optB88-vdW gives Cl3 Rb1 Zn1 [P63/mmc] a formation energy of -1.87 eV per atom.

DFT (r2SCAN) gives Na substituting for K (10-fold site) in K4HgP2 [R-3m] (1 in 16) a calculated maximum gap around the Fermi energy of 1.266 eV and a calculated E_gap (HOMO-LUMO) of 1.266 eV.

MACE-MPA-0 (machine-learned potential) gives a Mn1 Zn1(110) slab [Pm-3m] (thickness t = 8.3 Å) a surface energy σ of 1.36 J/m².

PET-OMat-S (machine-learned potential) gives C4 Nb3 P2 Ta3 [R32] (remark: doubtful: the cell and its end members may not have kept one structure) a formation energy referenced to the P-6m2 phases of TaNbC2 and TaNbP2 of 202.0 meV per atom.